| Crystal | Symmetry | Method | Remark | Alloy formation enthalpy from the Cmcm parent compounds SrCuSi2 and SrCuGe2 [meV atom⁻¹] |
|---|---|---|---|---|
| monoclinic ordered SrCuSi1.75Ge0.25 | Cm, no. 8 | r2SCAN | doubtful: this method may have relaxed the cell to another structure than the given one | -1.286 |